First-principles data

Q: What does r2SCAN+rVV10 give for a substitutional fluorine impurity at the selenium site in alpha-arsenic(III) selenide (Wyckoff position 4e, coordinated by 2 As at 2.41 Å on average)?
A: The distance from the F atom to its nearest neighbour, As (charge +1) is 1.79 Å, the displacement of the F atom from the lattice site (charge +1) is 0.68 Å, the distance from the F atom to its nearest neighbour, As (charge 0) is 1.79 Å, the displacement of the F atom from the lattice site (charge 0) is 0.65 Å, the distance from the F atom to its nearest neighbour, As (charge -1) is 1.81 Å and the displacement of the F atom from the lattice site (charge -1) is 1.17 Å.